rhodium germanide (Rh$_5$Ge$_7$) in I4mm, As$_{\mathrm{Ge}}$ center (site 1 of 3), sublattice concentration 1/21 by HSE06 → substitution energy -0.28 eV
Y2IrSi in C2, Ag substituting for Ir, 1 in 7 by r²SCAN → substitution energy 1.48 eV
D019 WIr$_3$, Ni$_{\mathrm{W}}$ center, sublattice concentration 1/6 by MACE-MPA-0 (machine-learned potential) → substitution energy 1.56 eV
ordered GeS$_{0.25}$Te$_{0.75}$ in Cm, I$_{\mathrm{Te}}$ center (site 1 of 4), sublattice concentration 1/12 by LAK (remark: doubtful: it includes the strain energy of another functional's geometry) → substitution energy 0.96 eV
calcium vanadium oxide (CaV$_2$O$_4$) in Cmcm, Cd$_{\mathrm{V}}$ center, sublattice concentration 1/12 by r²SCAN+rVV10 → substitution energy 2.94 eV
ordered PtS$_{0.5}$Se$_{0.5}$ in P$\bar{4}$m2, Cl$_{\mathrm{S}}$ center, sublattice concentration 1/8 by HSE06 (remark: doubtful: it includes the strain energy of another functional's geometry) → substitution energy 1.86 eV
ordered Mg$_{0.75}$Zn$_{0.25}$Pt in C2/m, In$_{\mathrm{Zn}}$ center, sublattice concentration 1/4 by SCAN+rVV10 (remark: doubtful: it includes the strain energy of another functional's geometry) → substitution energy 0.08 eV
La$_2$PtAl intermetallic in R3m, Sn$_{\mathrm{Al}}$ center, sublattice concentration 1/8 by r²SCAN → substitution energy -0.30 eV
Sr$_3$BSbO$_3$ in P6$_3$/mmc, P$_{\mathrm{Sb}}$ center, sublattice concentration 1/6 by WC (remark: doubtful: it includes the strain energy of another functional's geometry) → substitution energy 0.14 eV
W$_2$Ir$_3$Zn intermetallic in P4/mmm, Ga$_{\mathrm{Zn}}$ center, sublattice concentration 1/4 by HSE06 → substitution energy -0.68 eV
MgS in Pmmn, Au substituting for Mg (site 2 of 2), 1 in 24 by PET-OMat-S (machine-learned potential) → substitution energy 3.32 eV
antiperovskite Sr$_3$SnO in Pm$\bar{3}$m, Ca$_{\mathrm{Sr}}$ center, sublattice concentration 1/24 by r²SCAN → substitution energy -0.04 eV